Simulation summary

1. BeZn4Se5 (I-4): PBEsol+D3(BJ) calculated energy gap 1.86 eV
2. strontium gold fluoride SrAu₂F₁₂ (P-4m2): N12-SX calculated energy gap 4.15 eV
3. Rb₂WClI₂Br₃ (Fmm2), ε = +1% along [100], all other strain components zero: r2SCAN+SOC calculated energy gap 0.00 eV
4. VSSe (Cm): HSE06+D3(BJ) calculated energy gap 0.61 eV
5. Mg₆Te₅Se (C2/m): HSE06 calculated energy gap 1.15 eV
6. GeClBr (C2/m): DSH calculated energy gap 4.02 eV
7. KInTe (Cmcm): HSE06 calculated energy gap 0.44 eV
8. cesium mercury gallium telluride CsHg₂GaTe₄ (I222): HSE06 calculated energy gap 2.04 eV
9. vanadium molybdenum tantalum selenide VMo₂TaSe₈ (P3m1), ε = +1.5% along [11-20], all other strain components zero: HSE06 calculated energy gap 0.00 eV
10. Ag2SiTe3 (Imm2): HSE06 calculated energy gap 0.00 eV
11. Mg3Nb2O8 (C2/m): r2SCAN calculated energy gap 4.78 eV
12. magnesium zinc oxide Mg₄Zn₃O₇ (R-3m), at 8 GPa: PBEsol calculated energy gap 2.59 eV